DFT results

r²SCAN predicts that Ca2Ni4Ga3Ge in P-4m2, #115 has an elastic constant (C66) of 26.0 GPa.
r²SCAN predicts that NpIr3B2 in P6/mmm, #191 has a field gradient Vzz (Ir) of 9.33 ×10²¹ V/m², a field gradient's asymmetry (Ir) of 0.53, a quadrupole coupling size (Ir) of 184 MHz, a highest NQR line (Ir) of 96.2 MHz, a field gradient Vzz (B) of -0.12 ×10²¹ V/m² and a field gradient's asymmetry (B) of 0.15.
r²SCAN gives La6Pt2In in C2/m, #12 a field gradient Vzz (Pt) of 36.5 ×10²¹ V/m² and a field gradient's asymmetry (Pt) of 0.50.
r²SCAN+rVV10 predicts that the LaBi (100)/trigonal GeO2 (10-11) interface has an interface dipole of -0.68 eV.
r²SCAN with spin–orbit coupling gives V4Mn5Ru in P4/mmm, #123 an orbital moments (spins along c, Ru) of 0.096 μB and an orbital moments (spins along a, Ru) of 0.045 μB.
r²SCAN predicts that ZrTaMn4 in R3m has an elastic constant (C12) of 0.2 GPa.
r²SCAN+rVV10 predicts that monolayer Sb2Te3 on 1T-TaSe2 has a change of vacuum level on adding the sheet of -0.334 eV.
r²SCAN predicts that Hf3GeO8 in I-42m, #121 has a hole polaron mass of 6.9 m_e.
r²SCAN+rVV10 with HSE06 band edges predicts that a film of PbS (110) on ferroelectric orthorhombic ZrO2 (110) (remark: this method missed its lab check) has a conduction offset (film less substrate) of -2.32 eV.
r²SCAN predicts that Sr2Pd4AgSn3 in P-4m2, #115 has an elastic constant (C44) of 8.0 GPa.
r²SCAN with spin–orbit coupling gives WFePd4 in P4/mmm, #123 an orbital moments (spins along c, Fe) of 0.058 μB and an orbital moments (spins along a, Fe) of 0.042 μB.
r²SCAN with spin–orbit coupling predicts that Fe2Pd3Pt4 in C2/m, #12 has an orbital moments (spins along [1 0 −0.07], Fe) of 0.083 μB and an orbital moments (spins along b, Fe) of 0.081 μB.
r²SCAN with spin–orbit coupling predicts that La2ZrFe9 in R-3m, #166 has a magnetic anisotropy constant of -0.31 MJ/m³ and a magnetic anisotropy energy of -0.041 meV per magnetic atom.
r²SCAN gives Bi6MoO12 in R-3, #148 an electron polaron mass of 1.9 m_e.
r²SCAN gives La20Fe8C12Te7 in Fm-3m, #225 a formation energy of -0.8 eV per atom.
r²SCAN+U gives MnFeP4O12 in C2/c, #15 (at 300 K) a frequency below which heat is carried (50%) of 86 cm-1 and a frequency below which heat is carried (90%) of 250 cm-1.
r²SCAN gives TiPt7Ge2 in I4/mmm, #139 a field gradient Vzz (Ge) of -0.21 ×10²¹ V/m².
HSE predicts that the point defect O_As in B6As in R-3m, #166 has a transition level above valence band (+1/0) of 0.66 eV, a transition level below conduction band (+1/0) of 2.75 eV, a transition level above valence band (0/-1) of 2.30 eV and a transition level below conduction band (0/-1) of 1.10 eV.
r²SCAN with HSE06 band edges gives the point defect Nb_Hf in Lu4Hf3O12 in P-1, #2 (site 1a at 0 0 0) an emission width at 300 K (hole capture at charge 0) of 0.69 eV.
r²SCAN+rVV10 predicts that GePO3F in P2_1/c, #14 has a rms displacement at 298 K (O, a) of 0.115 Å, a rms displacement at 298 K (O, b) of 0.127 Å, a rms displacement at 298 K (O, c) of 0.137 Å, a rms displacement at 298 K (F, a) of 0.159 Å, a rms displacement at 298 K (F, b) of 0.144 Å and a rms displacement at 298 K (F, c) of 0.133 Å.
r²SCAN gives Cu2MgMnS4 in I-42m, #121 a rms displacement at 298 K (S, c) of 0.114 Å and a rms displacement at 298 K (S, perpendicular to c) of 0.115 Å.
r²SCAN with spin–orbit coupling predicts that Sn2Sb2Te4S in P-3m1, #164 (remark: The undoped crystal's own electrons and holes change the coefficient by 10 μV/K or more up to 10¹⁸ per cm³ at 300 K, up to 10¹⁹ at 600 K and up to 10²⁰ at 900 K, and the second set's often at heavier doping and lower temperature too. Those values hang on the gap, and on giving electrons and holes the same relaxation time. r2SCAN usually makes a gap too narrow. HSE06 gives these bands a gap of 0.11 eV) has a undoped conductivity over relaxation time (a, 300 K) of 0.24 ×10¹⁸ per Ω m s, a undoped conductivity over relaxation time (a, 900 K) of 4.0 ×10¹⁸ per Ω m s and a undoped conductivity over relaxation time (c, 900 K) of 1.9 ×10¹⁸ per Ω m s.
r²SCAN+rVV10 shifted to the HSE06 gap predicts that Cs2CuAuI6 in I4/mmm, #139 has a refractive index at 589 nm of 1.81.
r²SCAN gives the Nb2Si2O9/Ge insulator-semiconductor interface (remark: a learned potential made the glass; this method failed its lab check) an insulator density of 3.014 g/cm³ and an insulator's optical permittivity of 2.962.